Computed values

| Crystal | Symmetry | Method | Remark | Energy of mixing from Ca3SnO and Sr3SnO in the Pm-3m structure [meV/atom] |
|---|---|---|---|---|
| SrCa2SnO | P4/mmm | LDA | doubtful: the cell and its end members may not have kept one structure | 25.73 |